Calculated properties

Calculations on a (0001)-oriented B4 Ce3 Co11 surface (space group P6/mmm, no. 191) with r²SCAN yield a molecular NH3 adsorption energy (DFT, r2SCAN) of -0.78 eV.

Calculations on H in an interstitial position in Ag1 K1 Sn1 Te2 (space group Pnma, no. 62) with the study of a defect (r2SCAN+rVV10, against HSE06's band edges) yield a ΔHf of the defect at EF = E_VBM + Eg/2 in its most favorable growth limit of 1.53 eV.

Calculations on C14 Cs2 Te3 (space group P-1, no. 2) with r2SCAN+rVV10 yield an E_f of -0.18 eV atom⁻¹.

Calculations on Ac2MoO6 (space group I41/acd) with r²SCAN yield a shear modulus of 44 GPa and an E of 115 GPa.